Calculated properties

DFT (r2SCAN) predicts that MnPt4 (space group R-3m, rhombohedral) has a D_calc of 18.45 g cm⁻³, an energy relative to competing phases of 10 meV atom⁻¹, an E_coh per atom of 5.60 eV per atom and a N(EF) of 0.85 per eV per atom. DFT (r2SCAN) predicts that spinel CuTi2S4 has a D_calc of 3.84 g cm⁻³, an E_coh per atom of 4.94 eV per atom and a N(EF) of 0.457 per eV per atom. DFT (r2SCAN) gives Sc23TaSe24S24 (space group P1, triclinic) a D_calc of 4.22 g cm⁻³, an energy relative to competing phases of 88 meV atom⁻¹, an E_coh per atom of 4.88 eV per atom and a N(EF) of 0.08 per eV per atom. DFT (r2SCAN) predicts that MnZn2P2 (space group P-3m1, trigonal) has a D_calc of 4.88 g cm⁻³, an energy relative to competing phases of 62 meV atom⁻¹ and an E_coh per atom of 2.90 eV per atom. DFT (r2SCAN) predicts that V2Cd2C (space group P-3m1) has a D_calc of 7.70 g cm⁻³, an energy relative to competing phases of 27 meV atom⁻¹, an E_coh per atom of 4.12 eV per atom and a N(EF) of 0.43 per eV per atom. DFT (r2SCAN) predicts that Sm3Y2Pt2Pb (space group I-42m, tetragonal) has a D_calc of 9.47 g cm⁻³, an energy relative to competing phases of 19 meV atom⁻¹ and a N(EF) of 0.86 per eV per atom. DFT (r2SCAN) gives spinel CdIn2Se4 (space group Fd-3m) a D_calc of 5.84 g cm⁻³, an energy relative to competing phases of 19 meV atom⁻¹ and an E_coh per atom of 3.00 eV per atom. In experiments on CdIn2Se4 (tetragonal pseudocubic, P-42m), the density is 5.54 g/cm³. DFT (r2SCAN) predicts that MnAs2O6 (space group P63/mcm, hexagonal) has a D_calc of 5.23 g cm⁻³, an energy relative to competing phases of 23 meV atom⁻¹ and an E_coh per atom of 4.39 eV per atom. DFT (r2SCAN) gives NbZnAl2 (space group I-4m2, tetragonal) a D_calc of 5.65 g cm⁻³, an E_coh per atom of 4.08 eV per atom and a N(EF) of 0.352 per eV per atom. r²SCAN+rVV10 predicts that HgF2·H2O (space group Pnma, orthorhombic) has a D_calc of 6.90 g cm⁻³, an energy relative to competing phases of 31 meV atom⁻¹ and an E_coh per atom of 3.01 eV per atom. r²SCAN+rVV10 predicts that Pb2PtSn3O12 (space group P2/c, monoclinic) has a D_calc of 8.78 g cm⁻³, an energy relative to competing phases of 45 meV atom⁻¹ and an E_coh per atom of 4.57 eV per atom. DFT (r2SCAN) predicts that Zr24GeO47 (space group P1, triclinic) has a D_calc of 5.82 g cm⁻³, an energy relative to competing phases of 71 meV atom⁻¹ and an E_coh per atom of 7.41 eV per atom.